Calculated properties

aqueous Si–H bond cleavage in SiH3-H by H2O with the assistance of NH3 (associative attack at 1 molar etchant, with 3 more water molecules included explicitly) was studied in PBE0-D3(BJ)/SMD//B3LYP-D4 (remark: this method missed its lab check; rough, as its top isn't a saddle), where its Gibbs energy of activation at 25 °C taken as the largest increase from the reactants or any preceding minimum equals 88.9 kJ mol⁻¹ and its log10 of the Eyring rate constant per bond (s⁻¹) at 25 °C and 1 M etchant equals -2.8.